Calculated properties

## Sn₆Ge₅Si (P3m1), Sb substituting for Sn (site 4 of 6), 1 in every 24 substituted
r2SCAN meta-GGA results
substitution energy E_sub: 0.15 eV

## Nb-Sn compound NbSn₅ (Pmma), neutral Nb-on-Sn antisite (10-fold site), Sn-rich case, periodic cell with 24 atoms
HSE06 hybrid DFT results
remark: doubtful: it includes the strain energy of another functional's geometry
E_form: -0.11 eV

## AgGaP2Se6 (C2)
MACE-MPA-0+D3(BJ) (machine-learned potential) results
modulus of rigidity (Hill average): 16.74 GPa
polycrystalline Young's modulus (Hill): 43.56 GPa
highest zone-center phonon frequency of the computed cell: 456.4 cm^-1
ν_H: 0.301

## La-Zn compound La₃Zn₂ (I4/mmm)
HSE06 hybrid DFT results
remark: doubtful: it includes the strain energy of another functional's geometry
ΔH_f: -0.28 eV per atom

## In8Al (I4/mmm), (100) surface, 5.1 Å film
DFT (PBEsol) results
density of electronic states g(E) within roughly 0.2 eV on either side of the Fermi level: 0.614 states/eV per atom

## Co-Cu-Al compound Co₃Cu₂Al₈ (Cmmm), (110)-oriented surface, 13.1 Å thick film
r2SCAN+rVV10 results
workfunction: 4.32 eV

## U-Au compound UAu₂ (P6/mmm), (101̄0)-oriented surface, 4.1 Å thick film
DFT (PBEsol) results
remark: not the ground state
density of electronic states g(E) within roughly 0.2 eV on either side of the Fermi level: 2.204 states/eV per atom
spin polarization ratio near the Fermi energy: 81.10 %
largest atomic spin magnetic moment: 2.755 μ_B

## Zr-Sn compound Zr₂Sn (P4/nmm), (100)-oriented surface, 8.1 Å thick film
DFT (PBEsol) results
calculated E_gap: 0.00 eV

## tungsten molybdenum tin sulfide (WMo₂SnS₈) (P3m1), neutral Mo vacancy (site 2 of 2), 36 atoms per supercell
rVV10 results
density of electronic states g(E) within roughly 0.4 eV on either side of the Fermi level: 0.155 states/eV per atom

## Fr₂Ag₄Cu₂TeS₃ (Cm)
LAK results
remark: doubtful: it includes the strain energy of another functional's geometry
ΔH_f: -0.59 eV per atom

## pentaniobium trisilicide (Fmmm), Cr substituting for Si (9-fold site), 1 in every 12 substituted
rMS-RPBEl results
remark: doubtful: it includes the strain energy of another functional's geometry
substitution energy E_sub: 3.42 eV

## Ti₂ZrMoSeS₇ (Cm)
r2SCAN+rVV10 results
net magnetic moment μ: 0.17 Bohr magnetons per atom